* SnPt3S3Se5 (Pm, no. 6), neutral antisite Sn on the Pt sublattice (next to 3 S and 3 Se), 24-atom cell, from the pure elements: HSE06+D3(BJ) (remark: doubtful: it includes the strain energy of another functional's geometry) formation energy -0.26 eV
* Ag2CuAl2 (Imm2, no. 44), neutral antisite Ag on the Al sublattice (next to 2 Ag, 6 Al and 4 Cu), 35-atom cell: DFT-r2SCAN mean outward shift of the defect site's first shell of neighbours 0.041 Å, largest shift of a host atom 0.144 Å
* Na2ZrGe2O7 (P-1), N substituting for O (site 4 of 7), 1 in 14: DFT-HSE06 lattice constant a 5.644 Å, lattice constant b 6.679 Å, lattice constant c 9.312 Å, mean distance from the doped site to its nearest neighbour 1.818 Å, change in volume per atom 1.183 %
* YbPd4Pt (Cmmm, no. 65): DFT-r2SCAN (remark: doubtful: two programs disagree under PBEsol) formation energy -0.54 eV per atom
* Pt2Zn3Sn2 (P63/mmc), neutral Pt vacancy (11-fold site), 42-atom cell, from the pure elements: DFT-HSE06 (remark: doubtful: it includes the strain energy of another functional's geometry) formation energy 2.41 eV
* (10-10) MoNi3 surface (P6_3/mmc, no. 194), 4.3 Å film: BEEF-vdW (remark: doubtful: it includes the strain energy of another functional's geometry) surface energy 2.26 J/m²
* zinc telluride (P-1, no. 2): r2SCANh calculated band gap 2.16 eV; vs observed: ZnTe (F-43m): band gap = 2.26 eV (bulk)
* (100) LaPdBi2 surface (P4/nmm, no. 129), 9.3 Å film: DFT-r2SCAN work function 3.72 eV
* KClF2 (R-3m), (11-20) surface, 6.5 Å film: DFT-PBEsol surface energy 0.16 J/m²
* (010) Pd4Ni2Ge2Si surface (Amm2, no. 38), 5.4 Å film: DFT (LDA) density of states within about 0.2 eV of the Fermi level 0.457 states/eV per atom
* (001) Sc3Cu surface (Pnma, no. 62), 9.0 Å film: vdW-DF2 (remark: doubtful: it includes the strain energy of another functional's geometry) surface energy 1.30 J/m²
* NaPrS2 (Fddd, no. 70): DFT-PBEsol volume 23.4 Å³ per atom